Simulation summary

two-atom system of uncharged Br and Zr in free space, spin treatment: unrestricted, state: lowest found by scalar-relativistic r2SCAN => expectation value of S² at a separation of 0.7 Å 0.75, expectation value of S² at a separation of 0.8 Å 0.75, expectation value of S² at a separation of 0.9 Å 0.75, expectation value of S² at a separation of 1 Å 0.75, expectation value of S² at a separation of 1.1 Å 0.75, expectation value of S² at a separation of 1.2 Å 3.75
β-Ga2O3 in C2/m, point defect N_O, Cs-symmetric center with net charge -1 at a 4-coordinated oxygen position by RPBE at r2SCAN's lattice => shortest N–Ga bond length at the defect 1.846 Å
a-Si3N4 surface bearing 4.3 NH2 groups and 4.3 NH groups per nm², tetraisopropoxohafnium adsorbed on a full inhibitor layer of acetic acid (bound by AcOH + NH2* → C2H3O2* + NH3; 4.3 per nm²), less one molecule per cell,, simulation cell cross-section 1.16 nm² by HSE06-D3(BJ)//r2SCAN+rVV10 (remark: not checked against measurements; crowded by its periodic images; one patch of a glass that a learned potential made; the slab has a lower form) => ΔE_ads for the molecularly adsorbed state (negative = stable) -1.29 eV
melt-quenched amorphous InGaZnO4 (quench rate 270 K/ps), O atom (bonded to 2 In and 1 Zn; 3.09 Å from the defect) at interstitial H (charge +1; as a hydroxyl; nearest metals Ga at 2.5 Å, Zn at 2.5 Å, Ga at 2.7 Å, Ga at 3.4 Å and In at 3.4 Å) by DFT (r2SCAN) (remark: such values missed their lab check; a learned potential made the glass) => ¹⁷O QCC (C_Q) 3.31 MHz, electric field gradient asymmetry parameter 0.27
atomic chlorine (one atom) on free-standing pristine ML 1H-WS2, at the point of landing by r2SCAN+rVV10 => out-of-plane distance from the sheet's midplane 3.98 Å, q_Bader(Cl) -0.33 e, magnetic moment in the PAW sphere of Cl 0.42 μB, minimum interatomic distance d_min between guest chlorine and the sheet's sulfur 2.47 Å, maximum displacement d_max of any atom in the sheet 0.05 Å, total spin magnetic moment 1 Bohr magnetons
Mg3In in P63/mmc, r2SCAN structure by DFT (r2SCAN) => average Fermi velocity 10.3 ×10⁵ m/s
amorphous oxide with a metal composition of In:Ga:Zn = 2:1:2, O atom (neighbours Ga at 1.88 Å (which has 5 O), Zn at 1.99 Å (4 O), In at 2.09 Å (5 O)), pristine structure from quench run 1, 1 eV line broadening, absolute energy scale set by the measured peak of ZnO by r2SCAN with half a core hole (remark: not checked against measurements; a learned potential made the glass) => maximum cross-section σ_max of the 1st of 2 O K-edge absorption peaks 1.05 Mb, O K-edge XAS peak cross-section (peak 2 of 2) 0.74 Mb
bare (0001) face of ruthenium, reaction HfCp(NMe2)3 → Hf(C5H5)(NMe2)2* + NMe2* (HfCp(NMe2)3 = (cyclopentadienyl)tris(dimethylamido)hafnium) at a full inhibitor layer of hexanethiol (bound by HexSH → C6H13S* + ½ H2; 5.7 per nm²), less one molecule per cell,, simulation cell cross-section 1.57 nm² by optB88-vdW//r2SCAN+rVV10 (remark: not checked against measurements; a structure isn't fully relaxed; from a constrained structure, not a true saddle; the inhibitors move aside, over an unknown barrier) => transition-state energy relative to the separated reactants 4.69 eV, energy barrier with respect to the adsorbed state 5.68 eV, change in transition-state energy due to the inhibitor (inhibited − uninhibited, most favorable site on each) 6.40 eV
alpha-TeO2 in P41212, interstitial N by DFT (r2SCAN) (remark: the spin is unsure; a lower state may be missing) => number of unpaired spins in charge state +3 0.0, number of unpaired spins in charge state 0 1, number of unpaired spins in charge state -1 0.0, number of unpaired spins in charge state -3 0.0
cubic Si in Fd-3m, S replacing Si at the coherent twin interface with (111) twin plane, defect charge of 0 by PBEsol on rescaled r2SCAN geometries (VASP) (remark: not checked against measurements) => ΔE_seg (site adjacent to the fault plane, nearest position, negative = segregation favored) 0.019 eV, ΔE_seg (most favorable site near the fault, negative = segregation favored) -0.129 eV
polar orthorhombic (Pca21) Hf0.5Zr0.5O2 with Ca on 3.12% of the cation sites and compensating vacancies on 1.56% of the O sites, (001) film at +1% biaxial strain, one quasi-random Zr16Hf15CaO63 cell, lowest unconstrained path found for polarization reversal in 32 formula units by HSE06 on r2SCAN+rVV10 geometries (remark: not checked against measurements; the path passes a structure below both polar states) => polarization switching barrier 19.1 meV per formula unit
Fe adsorbed on free-standing single-layer 2H-WSe2 by dielectric-dependent range-separated hybrid r2SCAN (remark: a charge is only barely stable; such values missed their lab check) => acceptor level (0/-) above Ev 2.55 eV, acceptor level (0/-) below Ec 0.02 eV, (0/-1) charge transition level relative to the vacuum level -3.21 eV
orthorhombic NiSi in Pnma, point defect Na_Si by DFT (r2SCAN) => Na Bader charge 0.75 e, magnetic moment on the Na atom 0.0 Bohr magnetons, defect relaxation volume 5.8 Å3, shortest sodium-nickel distance 2.46 Å, shortest sodium-silicon distance 2.76 Å
amorphous oxide with a metal composition of In:Ga:Zn = 3:1:2, metal with a share of the trapped electrons at an O vacancy holding one H (charge -1; with two electrons trapped on metals) by HSE06 ΔSCF on r2SCAN geometries (remark: not checked against measurements; a learned potential made the glass; without the cell's charged background, about 0.2 eV higher per unit of positive charge; most sites may ionize in a larger cell; some sites include a lasting rearrangement of the glass; most sites are probably less stable than at charge +1) => average In 3d binding energy shift for 16 sites occupied by In, with respect to the In average in the defect-free film -0.42 eV, lowest shift in In 3d core-electron binding energy (ΔCEBE) among 16 indium sites, measured from the indium mean in the defect-free film -1.41 eV, highest In 3d core-level shift among 16 In sites, relative to the mean In 3d binding energy of the defect-free film 0.11 eV, In 3d core-level shift (CLS) averaged over the 6 sites with 3 O as bonded neighbours and referenced to the mean In binding energy in the defect-free film -0.51 eV, In 3d core-level shift (CLS) averaged over the 4 sites with 4 O as bonded neighbours and referenced to the mean In binding energy in the defect-free film -0.31 eV, In 3d core-level shift (CLS) averaged over the 4 sites with 5 O as bonded neighbours and referenced to the mean In binding energy in the defect-free film -0.39 eV
gas-phase dissociative electron attachment e⁻ + HfBr(NMe2) → HfBr⁻ + NMe2 by PBE0-D3(BJ)//ωB97X-D3(BJ) (remark: not checked against measurements; the spin-orbit correction may lower a closed shell slightly too much) => thermochemical threshold at 0 K 3.38 eV
low-cristobalite SiO2(101) carrying 4.9 single silanol (≡Si–OH) sites per nm², etch step (*O)3Si(OCH3) + HF(g) → (*O)3SiF + CH3OH(g) (HF replacing OCH3), supercell cross-section 1.63 nm² by transition-state theory on HSE06-D3(BJ)//r2SCAN+rVV10 (remark: r2SCAN+rVV10 missed its lab check on barriers) => log10(r/s⁻¹) for barrier crossing per vacant site from the gas at 1 Torr and 250 °C -3.9, log10(r/s⁻¹) for barrier crossing per vacant site from the gas at 1 Torr and 600 °C -1.5, log10(k/s⁻¹) for barrier crossing from the adsorbed state at 25 °C -9.1, log10(k/s⁻¹) for barrier crossing from the adsorbed state at 250 °C 0.1, log10(k/s⁻¹) for barrier crossing from the adsorbed state at 600 °C 5.0
cubic Ag in Fm-3m, Zn_Ag at the (111) intrinsic stacking fault by r2SCAN (VASP) => Bader charge on Zn at the site closest to the fault plane 0.3 e, distance from Zn on the site closest to the fault plane to its nearest Ag neighbor 2.877 Å, Zn off-site displacement (site nearest the fault plane) 0.00 Å, zinc Bader net charge away from the fault (bulk-like site) 0.3 e, d_min(Zn–Ag) far from the fault 2.872 Å, distance of the Zn atom from its ideal site in the bulk-like region far from the fault 0.00 Å
slab model of the tetragonal ZrO2 (101) surface (P42/nmc, free-standing, 2 cation layers), hkl relative to a 3.6 Å × 3.6 Å × 5.2 Å cell, unpassivated by r2SCAN+rVV10 (remark: this method missed its lab check) => interlayer relaxation between cation layers 1 and 2 relative to the bulk (numbered from the surface, averaged over both faces) -3.6 %
the gas-phase dissociative electron attachment e⁻ + Se(SiMe3)Cl → SeCl⁻ + SiMe3 by ωB97M-V//ωB97X-D3(BJ) (remark: not checked against measurements) => thermochemical threshold at 0 K 1.02 eV
gas-phase bond fission of IrCl(CO)2 yielding Ir(CO)2 + Cl by ωB97M-V//ωB97X-D3(BJ) (remark: not checked against measurements; includes a large, rough spin-orbit shift) => dissociation energy at 0 K 3.78 eV
monoclinic HfO2 in P2_1/c, nearest-neighbor F_O–Sn_Hf pair, lowest-energy configuration for each charge state by hybrid DFT (HSE06) (remark: not checked against measurements) => hydrostatic strain-induced shift in formation energy for charge state q = +1 at ΔV/V = -1.5%, with EF at the valence band maximum -12 meV, hydrostatic strain-induced shift in formation energy for charge state q = +1 at ΔV/V = +1.5%, with EF at the valence band maximum -7 meV, strain-induced shift in formation energy under -2% in-plane biaxial strain on (001), q = +1, EF = E_VBM -142 meV, strain-induced shift in formation energy under +2% in-plane biaxial strain on (001), q = +1, EF = E_VBM 58 meV, formation energy relative to the unstrained crystal at -1% strain under [100] uniaxial stress, charge +1, Fermi energy at the valence band edge -40 meV, formation energy relative to the unstrained crystal at +1% strain under [100] uniaxial stress, charge +1, Fermi energy at the valence band edge 35 meV
the reaction AlH3Cl* → AlH2Cl* + H* on Al/Ni-terminated NiAl(110) by harmonic transition-state theory on rev-vdW-DF2 (remark: this method missed its lab check on barriers) => 200 °C forward rate constant, log10(k/s⁻¹) 12.8, 300 °C forward rate constant, log10(k/s⁻¹) 12.8, 400 °C forward rate constant, log10(k/s⁻¹) 12.9, log10(k_rev/s⁻¹) at 300 °C, per site at unit coverages 11.8
one V atom on free-standing monolayer 1H-WS2 with one W vacancy by r2SCAN+rVV10 (remark: not checked against measurements; leaving the opening costs more) => out-of-plane migration barrier through the layer, starting at the deepest site 6.05 eV
MoClF5···Al(CH3)2F product complex formed by gas-phase ligand exchange between MoF6 and Al(CH3)2Cl, in the singlet electronic state by ωB97X-D3(BJ) => entropy minus the summed entropies of the isolated reactants, all at 1 bar and 298 K -175.4 J/(mol K), length of the additional F-Al bond between the two reactants 1.83 Å, F-Al Mayer bond order (extra bond between the reactants) 0.52, Hirshfeld charge of the first reactant fragment -0.07 e
reaction Al(Me-amd)(CH3)2* → Al(Me-amd)(CH3)* + CH3* on Al-terminated RuAl(100), Me-amd: N,N'-dimethylacetamidinate by harmonic transition-state theory on optB88-vdW//rev-vdW-DF2 (remark: the same calculation in rev-vdW-DF2 missed its lab check on barriers) => 200 °C forward rate constant, log10(k/s⁻¹) 6.1, 300 °C forward rate constant, log10(k/s⁻¹) 7.8, 400 °C forward rate constant, log10(k/s⁻¹) 9.1, log10(k_rev/s⁻¹) at 300 °C, per site at unit coverages 5.9, log10 of the reactive uptake coefficient per gas-surface collision at T = 300 °C 0.0
rutile TiO2 with 1 Sn for Ti in 8 formula units, (110) film clamped to the lattice of IrO2, space group P1 by r2SCAN+rVV10 (remark: not checked against measurements) => theoretical energy gap 2.40 eV
one excess H2O in molecular or dissociated (2 OH) form in a-InGaZnO (In/Ga/Zn = 5/1/3), mean over sites beside voids, Fermi level at the conduction band minimum, against water vapour by HSE06 (relaxed in HSE06) (remark: a learned potential made the glass; not checked against measurements, and a related check on crystals missed; without dispersion) => formation energy (charge 0, as two hydroxyls) -1.02 eV, formation energy (charge 0, as a whole molecule) -0.14 eV
O solute at the Σ9(114)[1-10] STGB in bcc Mo, areal solute density 1/0.84 nm⁻² by DFT (r2SCAN) (remark: not checked against measurements) => interstitial free-surface segregation energy relative to bulk Mo, solute left where the cleavage places it (negative when bound) -3.73 eV
corundum (Al2O3), point defect Cr_Al by DD-RSH-CAM => dNN(Cr–O) at q = -1 1.98 Å, off-centre displacement of the Cr atom at charge -1 0.08 Å, dNN(Cr–O) at q = -2 2.01 Å, off-centre displacement of the Cr atom at charge -2 0.49 Å
dissociation of adsorbed WO2F2 into adsorbed WOF2 and O on W(110) by rev-vdW-DF2 => W–O distance in the transition state, breaking bond 2.71 Å, ν_imag of the transition state (magnitude, slab frozen) 52 cm⁻¹, Bader charge on the adsorbate in the transition state (net) -1.71 e, ZPVE correction to the forward barrier height -0.01 eV
the gas-phase dissociative electron attachment e⁻ + NiO → Ni + O⁻ by PBE0-D3(BJ)//ωB97X-D3(BJ) (remark: not checked against measurements; the double hybrid and the other functionals disagree) => thermochemical threshold at 0 K 2.21 eV
AlN in the amorphous state, one Kr atom, at one supercell's bottleneck, with a closest Kr–Al contact of 2.46 Å and its centre 0.98 Å from the nearest atom of the empty host by transition-state theory on r2SCAN+rVV10 (remark: not checked against measurements; a learned potential made the glass; bonds of the glass change; a lower path may be missing; uncertain by an order of magnitude or more; a real film may be far more permeable) => log10(P in mol/m/s/Pa) for the given cell, dilute-gas regime, 25 °C -171.1, log10(P in mol/m/s/Pa) for the given cell, dilute-gas regime, 200 °C -113.2, log10(P in mol/m/s/Pa) for the given cell, dilute-gas regime, 400 °C -83.9